- ZrY₂N₃ in P3̄m1, partner: Cu(001): DFT (r2SCAN) work of adhesion to Cu(001) by r2SCAN 1.63 J/m²
- Ag(111) on top of Hf-terminated orthorhombic perovskite-type SrHfO₃(010): r2SCAN+rVV10 (remark: this method failed a lab check: a work of adhesion's change between two substrates) work of separation 0.920 J/m², work of adhesion (at most twice the metal's surface energy) 0.924 J/m², contact angle 105 degrees